Computed values

r2SCAN meta-GGA gives a neutral Si vacancy in PtPdSi (F-43m) (24-atom cell) a mean outward shift of the defect site's first shell of neighbours of -0.026 Å and a largest shift of a host atom of 0.080 Å.
DFT (PBEsol) predicts that the neutral V_Sn defect in Sn₂Si₅Ge₇ (Imm2) (supercell of 28 atoms) has a mean outward shift of the defect site's first shell of neighbours of -0.551 Å and a largest shift of a host atom of 0.765 Å.
DFT (PBEsol) gives a neutral Hg-on-Cd antisite in CdHgSe2 (P-4m2) (32-atom cell) a mean outward shift of the defect site's first shell of neighbours of 0.025 Å and a largest shift of a host atom of 0.025 Å.
r2SCAN+D3(BJ) predicts that the neutral V_Hf defect (next to 3 Se and 3 Te) in Hf₂SSe₂Te (P3m1) (supercell of 24 atoms) has a mean outward shift of the defect site's first shell of neighbours of 0.102 Å and a largest shift of a host atom of 0.419 Å.
DFT (PBEsol) gives a neutral O vacancy (site 4 of 6) in HfZr3O8 (Amm2) (24-atom cell) a mean outward shift of the defect site's first shell of neighbours of -0.043 Å and a largest shift of a host atom of 0.100 Å.
DFT (PBEsol) gives the neutral Li_In defect in LiInTa₂N₄ (I-4m2) (supercell of 32 atoms) a mean outward shift of the defect site's first shell of neighbours of -0.008 Å and a largest shift of a host atom of 0.206 Å.
DFT (PBEsol) gives the neutral Sn_Ge defect (site 5 of 6) in SnSi₅Ge₆ (Cm) (supercell of 36 atoms) a mean outward shift of the defect site's first shell of neighbours of 0.124 Å and a largest shift of a host atom of 0.135 Å.
r2SCAN meta-GGA gives a neutral Ga vacancy in A15 Nb3Ga (Pm-3n) (32-atom cell) a mean outward shift of the defect site's first shell of neighbours of 0.009 Å and a largest shift of a host atom of 0.022 Å.
DFT (PBE) gives the neutral Ga_Sb defect in GaAlAsSb (R3m) (supercell of 28 atoms) a mean outward shift of the defect site's first shell of neighbours of -0.141 Å and a largest shift of a host atom of 0.170 Å.
DFT (PBE) gives the neutral V_N defect (next to 4 Ti and 2 Zr) in ordered Zr₀.₅Ti₀.₅N (P4/mmm) (supercell of 32 atoms) a mean outward shift of the defect site's first shell of neighbours of 0.122 Å and a largest shift of a host atom of 0.156 Å.
rev-vdW-DF2 predicts that the neutral Bi_Te defect (next to 3 Bi) in SnBiSbTe₄ (R3m) (supercell of 28 atoms) has a mean outward shift of the defect site's first shell of neighbours of -0.107 Å and a largest shift of a host atom of 0.122 Å.
DFT (PBEsol) gives a neutral Sb vacancy (13-fold site) in Co3Ag3Sb2 (P4mm) (32-atom cell) a mean outward shift of the defect site's first shell of neighbours of -0.063 Å and a largest shift of a host atom of 0.222 Å.